{"formula": "Ti2TaNbAl12", "sg": "P4/mmm", "xc": "PET-OMat-S (machine-learned potential)", "G_Hill [GPa]": 86.19, "VRH-averaged elastic modulus E [GPa]": 206.1, "stiffness matrix element C11 [GPa]": 199.5, "stiffness matrix element C12 [GPa]": 88.30, "stiffness matrix element C13 [GPa]": 51.68, "stiffness matrix element C33 [GPa]": 234.5}
{"formula": "Au₂Nb", "sg": "P6/mmm, No. 191", "xc": "DFT (r2SCAN)", "average DOS within approximately ±0.4 eV of the Fermi level [states/eV per atom]": 0.334}
{"formula": "Hg₄MgTe₅", "sg": "Cm, No. 8", "case": "neutral Mg interstitial (Mgᵢ), 30-atom supercell, referenced to the pure elements", "xc": "DFT (r2SCAN)", "remark": "doubtful", "defect formation enthalpy ΔHf [eV]": 0.4}
{"formula": "Ti₂Ga₂O₇", "sg": "P2₁/c, No. 14", "case": "(010) surface, slab thickness = 14.7 Å", "xc": "WC", "electron affinity χ [eV]": 4.1}
{"formula": "Zr₅C₄N", "sg": "Immm, No. 71", "xc": "SG4", "calculated bandgap energy [eV]": 0.0}
{"formula": "Zn₈SeTe₇", "sg": "P3m1, No. 156", "case": "Al-on-Zn substitution (Al(Zn)) (site 5 of 8), substituted fraction x = 1/24", "xc": "DFT (PBEsol)", "remark": "doubtful: the k-mesh, or the interpolation on it, may be too coarse", "calculated widest DOS gap near the Fermi level EF [eV]": 0.552}
{"formula": "ScYTe₃", "sg": "P2₁/m, No. 11", "case": "(010) surface, slab thickness = 6.3 Å", "xc": "DFT (PBEsol)", "surface energy per unit area [J/m^2]": 0.7}
{"formula": "Co₃Si", "sg": "I4/mcm, No. 140", "case": "(101) surface, slab thickness = 4.0 Å", "xc": "PBEsol+SOC", "electron work function [eV]": 5.0}